{"formula": "TaNb2C3", "sg": "Cm", "xc": "GGA-PBEsol", "D(E) averaged from about 0.2 eV below to about 0.2 eV above E_F [states/eV per atom]": 0.807}
{"formula": "C2MoSi", "sg": "P-4m2", "xc": "AM05", "D(E) averaged from about 0.2 eV below to about 0.2 eV above E_F [states/eV per atom]": 0.668, "avg. Fermi velocity v_F [10⁵ m/s]": 3.940}
{"formula": "CoLi2MnP2", "sg": "P-4m2", "case": "(001) in-plane biaxial strain of -0.5%", "xc": "PBE+rVV10L", "D(E) averaged from about 0.2 eV below to about 0.2 eV above E_F [states/eV per atom]": 0.561, "E(ε) − E(0) [meV/atom]": 0.421, "average in-plane stress (tensile positive) [GPa]": -0.978}
{"formula": "CNNbTa", "sg": "P3m1", "case": "uniaxial strain ∥ [1-100]: +1%", "xc": "GGA-PBE", "D(E) averaged from about 0.2 eV below to about 0.2 eV above E_F [states/eV per atom]": 0.525, "avg. Fermi velocity v_F [10⁵ m/s]": 3.639, "E(ε) − E(0) [meV/atom]": 1.518, "tension-positive uniaxial stress [GPa]": 4.495}
{"formula": "Si2TiV", "sg": "Pmmm", "case": "with the lattice vectors of HfTiSi2", "xc": "revPBE", "D(E) averaged from about 0.2 eV below to about 0.2 eV above E_F [states/eV per atom]": 0.900, "avg. Fermi velocity v_F [10⁵ m/s]": 3.060}
{"formula": "Ru2TaTi", "sg": "P4/mmm", "case": "uniaxial strain ∥ [001]: +0.5%", "xc": "GGA-PBE", "D(E) averaged from about 0.2 eV below to about 0.2 eV above E_F [states/eV per atom]": 0.833, "avg. Fermi velocity v_F [10⁵ m/s]": 2.992, "E(ε) − E(0) [meV/atom]": 0.061, "tension-positive uniaxial stress [GPa]": 0.436}
{"formula": "TaMoTe4", "sg": "P-6m2", "xc": "r²SCAN+rVV10", "D(E) averaged from about 0.2 eV below to about 0.2 eV above E_F [states/eV per atom]": 0.484}
{"formula": "Ge3C2", "sg": "Imm2", "case": "at 8 GPa", "xc": "GFN1-xTB (tight binding)", "D(E) averaged from about 0.2 eV below to about 0.2 eV above E_F [states/eV per atom]": 0.120}